crystal	symmetry	system	method	remark	result
Si dangling bond (backed by two O and one Si) with P in place of the Si near the interface of SiO2 on Si(001) (model 2)	-	0.9 Å into the amorphous SiO2 from interface 1	hybrid DFT (HSE06)	one site in one model; shallow levels aren't counted	stable charge across the gap of Si 0.00 e
the reaction AlH3(N(CH3)3)* → AlH3* + N(CH3)3* on Al-terminated RuAl(100) precovered with 2.5 acac per nm²	-	1.61 nm² cell, acac: acetylacetonate	harmonic transition-state theory on RPBE//rev-vdW-DF2	the barrier may be too high, as the path starts above the reactants' lowest state; may be too fast, as any rise to the separated fragments isn't counted	log10 of the reaction probability per collision from the gas (300 °C, if the layer doesn't block it) -12.4
interstitial hydrogen close to the interface between Al2SiO5 and GaN(0001)	-	2.3 Å into the amorphous Al2SiO5 from interface 2, the N face, (000-1), of GaN against Al2SiO5, bonded to 2 O at charge +1, bonded to 1 Al at charge -1	HISS	one site in one model; shallow levels aren't counted	stable charge with the Fermi level at the VBM of GaN 1 e; stable charge with the Fermi level at the CBM of GaN -1 e
α-alumina	R-3c	Ca-F pair (Ca_Al–F_O), charge +2, spin 1, about C1 symmetry, nucleus: Al with 6 O at 1.80 to 2.04 Å, 6.44 Å from the atom with the most spin	r²SCAN on HSE06 geometries	-	quadrupole coupling eQVzz/h of ²⁷Al 5.24 MHz; net spin on the atom (in its Voronoi cell) -0.006 electrons
NH3* + F* → NH2* + HF* on the Si-terminated (021) surface of ZrSi2, indexed with axes c < a < b	-	-	RPBE//rev-vdW-DF2	-	activation barrier from the separately adsorbed reactants 1.08 eV
tetragonal rutile tin dioxide	-	Al-Ta pair (Al_Sn–Ta_Sn), charge +1, spin 1/2, about Cs symmetry, nucleus: Sn with 6 O at 2.01 to 2.21 Å, 2.21 Å from the atom with the most spin	r²SCAN on HSE06 geometries	-	net spin on the atom (in its Voronoi cell) -0.006 electrons
C-doped Si3Ge (P-4m2, 1.56% of Ge sites substituted, 1.9×10²⁰ cm⁻³)	-	ordered alloy, periodic array of neutral dopants, at the undoped r2SCAN lattice, no spin-orbit coupling	DFT (r2SCAN)	not checked against measurements	calculated band gap of the undoped host 0.553 eV; calculated gap between the doped cell's filled and empty bands (at the sampled k-points) 0.558 eV
the first intermediate in the aqueous cleavage of the Si-Sb bond of SiH2(OH)-SbH2 (a cluster model of antimony-doped silicon) by HF2⁻ with NH4⁺	-	3 further explicit waters, etchant at 1 mol/L, its parts already together, associative path; at this point: adduct	ωB97M-V/SMD//B3LYP-D4	-	Si-Sb Wiberg bond order (bond to the leaving group) 0.94; intrinsic atomic orbital charge on the central Si 0.92 e; intrinsic atomic orbital charge on the leaving Sb 0.09 e; Si-F Wiberg bond order (new bond) 0.38